{"formula": "gaseous Hf(SH)2", "case": "name: bis(sulfanyl)hafnium", "xc": "ωB97X-D3(BJ)", "center-to-ligand Hf-S separation [angstrom]": 2.378, "S–Hf–S angle [degrees]": 149}